Computed values

1. tetragonal BaSr$_3$Ti$_4$O$_{12}$ (I4mm), F substitutional on O: r2SCAN, against HSE06's band edges defect's donor level, below the conduction-band bottom 0.03 eV, defect's deepest level, from the nearer band edge 0.03 eV
2. β-InSe (P63/mmc), interstitial Cu: a hydrogen-like model (on r2SCAN+rVV10's band mass) (remark: a hydrogen-like estimate) defect's donor level, below the conduction-band bottom 0.02 eV, defect's deepest level, from the nearer band edge 0.02 eV
3. LaY3O6 (Ia-3), interstitial N: r2SCAN, against HSE06's band edges defect's donor level, below the conduction-band bottom 3.30 eV, defect's acceptor level, above the valence-band top 2.42 eV, defect's deepest level, from the nearer band edge 2.42 eV
4. TiSn7O16 (Immm), V on Sn's site: r2SCAN, against HSE06's band edges defect's donor level, below the conduction-band bottom 1.60 eV, defect's deepest level, from the nearer band edge 1.60 eV, defect's acceptor level, above the valence-band top 2.93 eV
5. MgSiO3 (Pbcn), interstitial Ru: r2SCAN, against HSE06's band edges defect's donor level, below the conduction-band bottom 1.99 eV, defect's deepest level, from the nearer band edge 3.22 eV, defect's acceptor level, above the valence-band top 4.64 eV
6. InGa3N4 (Cm), V on Ga's site: r2SCAN, against HSE06's band edges defect's donor level, below the conduction-band bottom 0.22 eV, defect's deepest level, from the nearer band edge 0.90 eV
7. trigonal GeSi$_3$O$_8$ (P3$_2$21), Ca in an interstitial position: r2SCAN, against HSE06's band edges defect's donor level, below the conduction-band bottom 2.83 eV, defect's acceptor level, above the valence-band top 5.44 eV, defect's deepest level, from the nearer band edge 2.83 eV
8. trigonal Bi$_4$SiSe$_7$ (P$\bar{3}$m1), Zn in an interstitial position: a hydrogen-like model (on r2SCAN+rVV10's band mass) (remark: a hydrogen-like estimate) defect's donor level, below the conduction-band bottom 0.00 eV, defect's deepest level, from the nearer band edge 0.00 eV
9. sinoite (disilicon dinitride oxide), Co in an interstitial position: r2SCAN, against HSE06's band edges defect's donor level, below the conduction-band bottom 2.19 eV, defect's acceptor level, above the valence-band top 4.50 eV, defect's deepest level, from the nearer band edge 2.19 eV
10. monoclinic MgZn$_2$Se$_3$ (Cc), Tl substitutional on Zn: r2SCAN, against HSE06's band edges defect's donor level, below the conduction-band bottom 0.95 eV, defect's acceptor level, above the valence-band top 2.26 eV, defect's deepest level, from the nearer band edge 0.95 eV
11. monoclinic Cu$_2$CdSnSeS$_3$ (Cm), N in an interstitial position: r2SCAN, against HSE06's band edges defect's donor level, below the conduction-band bottom 0.46 eV, defect's deepest level, from the nearer band edge 0.46 eV
12. beta-tantalum oxynitride (P2$_1$/c), C in an interstitial position: r2SCAN, against HSE06's band edges defect's donor level, below the conduction-band bottom 1.25 eV, defect's deepest level, from the nearer band edge 1.45 eV
13. β-Ga2O3 (C2/m), interstitial Co: r2SCAN, against HSE06's band edges defect's donor level, below the conduction-band bottom 0.15 eV, defect's deepest level, from the nearer band edge 1.60 eV
14. monoclinic Hg$_2$ZnSe$_3$ (Cc), Ag in an interstitial position: a hydrogen-like model (on r2SCAN+rVV10's band mass) (remark: a hydrogen-like estimate) defect's donor level, below the conduction-band bottom 0.00 eV, defect's deepest level, from the nearer band edge 0.00 eV
15. K2NiF4-type Ba$_2$ZrO$_4$, Rh substitutional on Zr: r2SCAN, against HSE06's band edges defect's donor level, below the conduction-band bottom 3.12 eV, defect's acceptor level, above the valence-band top 2.00 eV, defect's deepest level, from the nearer band edge 2.00 eV
16. tetragonal In$_2$S$_3$ (indium sulfide) (I4$_1$/amd), Ge substitutional on S: r2SCAN, against HSE06's band edges defect's donor level, below the conduction-band bottom 0.21 eV